{"formula": "SnWO4", "sg": "Pnna, #52", "xc": "DFT (r2SCAN)", "r2SCAN electronic dielectric constant": 6.39}
{"formula": "Mn2ZrO6", "sg": "Pbcn, #60", "xc": "hybrid DFT (HSE06)", "theoretical E_gap [eV]": 3.06}